First-principles data

With r2SCAN+D3(BJ), we obtain for a neutral Se vacancy (site 2 of 2) in ZrSe2Br2 (space group C2/m) (30-atom cell, from the pure elements) an E_f of 0.39 eV.